- monoclinic Sb2O3 (P21/m), at 4 GPa: r2SCAN+D3(BJ) calculated band gap 2.82 eV; vs lab value: Sb2O3 (phase not stated) at ambient pressure: band gap 4.2 eV
- tetragonal PuSb (P4/mmm): OFR2 formation energy -0.76 eV per atom; vs lab value: PuSb (Fm-3m): formation enthalpy -150 kJ/mol (298 K)
- cubic LuGa3 (Pm-3m): r2SCAN-L density of states within about 0.4 eV of the Fermi level 0.371 states/eV per atom
- hexagonal ScHfNi4Al2 (P-6m2): SevenNet-l3i5 (machine-learned potential) shear modulus (Hill average) 49.14 GPa, Young's modulus (Hill average) 132.9 GPa, elastic constant C11 220.5 GPa, elastic constant C12 124.6 GPa, elastic constant C13 109.9 GPa, elastic constant C33 218.5 GPa
- Zn4SSe3 (Pmm2): HSE06 bulk modulus 65 GPa
- monoclinic Ag3Cu5 (P2/m): HSE06 calculated band gap 0.00 eV
- tetragonal CrMnAl2 (P4/mmm): HSE06 (remark: doubtful; without LO-TO splitting) highest zone-center phonon 284 cm⁻¹
- LuZr8 (P6/mmm): MACE-MPA-0 (machine-learned potential) volume 23.6 Å³ per atom
- orthorhombic Ti2W5 (Fmmm): r²SCAN lattice constant a 3.170 Å, lattice constant b 4.510 Å, lattice constant c 31.37 Å, density 15.03 g/cm³, mean distance to the nearest neighbour 2.735 Å, shortest distance from Ti to its first shell of neighbours 2.743 Å
- trigonal In3Ag2Co2Sb3 (P3m1): HSEsol density of states within about 0.2 eV of the Fermi level 0.355 states/eV per atom
- tetragonal WPd4 (I4/m): PBEsol elastic constant C44 132.7 GPa, Poisson's ratio (Hill average) 0.328, longitudinal speed of sound in a polycrystal 5.171 km/s, transverse speed of sound in a polycrystal 2.619 km/s, elastic Debye temperature 358.2 K
- K2CoTe2 (Ibam), spins alternating (010) planes: PBEsol density 3.986 g/cm³, mean distance to the nearest neighbour 2.908 Å
- HfSi4C4Sn (Cm), -1.5% biaxial strain in the (001) plane: GAM energy relative to the unstrained cell 5.519 meV/atom, mean in-plane stress, positive in tension -4.198 GPa
- zircon-type ScPO4, +0.8% uniaxial strain along [100]: mBJ electron effective mass 7.73 electron masses
- orthorhombic Mo3RuIrPt (Amm2), at 12 GPa: r²SCAN longest distance from Pt to its first shell of neighbours 2.802 Å, change in volume -3.571 %
- tetragonal MnPt7 (I4/mmm), +1.5% uniaxial strain along [110]: PBEsol magnetic moment 0.55 μB per atom